Q: What does r2SCAN molecular dynamics give for the recoil ejection of H from the surface of silicon (111) terminated by hydrogen on each top silicon atom, then given 5.2 more hydrogen atoms per nm² (outermost H atom with 1 H-Si bond to the surface, 4.29 eV recoil along the outward surface normal, 1.15 nm² cell, 0 K, single trajectory)?
A: The maximum restoring force on the H atom is 2.73 eV/Å, the displacement of H along the outward surface normal at the maximum restoring force is 1.15 Å, the off-normal flight angle at the point of H escape is 90 deg, the E$_∥$ of H as it clears the surface is 0.21 eV, the lattice kinetic energy as the departing H atom clears the slab is 0.12 eV and the largest slab-atom displacement at the moment the ejected H comes clear is 0.58 Å.